Calculated properties

compound  symmetry  theory  result
C13H11CdNO7  P-1  r²SCAN+rVV10  ⟨q_Bader⟩(N) -1.38 e; ⟨q_Bader⟩(H) 0.30 e; ⟨q_Bader⟩(Cd) 1.45 e; ⟨q_Bader⟩(C) 0.41 e; ⟨q_Bader⟩(O) -1.26 e
LaNiPdAl  P63mc  r2SCAN  per-atom electron population of the occupied La(5d) states 2.1; centroid of the occupied La 5d PDOS (EF = 0) -2.40 eV; per-atom electron population of the occupied La(4f) states 0.2; centroid of the occupied La 4f PDOS (EF = 0) -1.95 eV; per-atom electron population of the occupied Ni(3d) states 8.9; centroid of the occupied Ni 3d PDOS (EF = 0) -1.72 eV
PbGa2Br8  C2/m  r²SCAN+rVV10 shifted to the HSE06 gap  refractive index at 589 nm for light polarized along b 1.91; refractive index n for 589 nm light polarised at 24° to the c axis 1.99; refractive index at 589 nm for light polarized at 17° to a 2.02
SrInGe  P63/mmc  r2SCAN  B0 42 GPa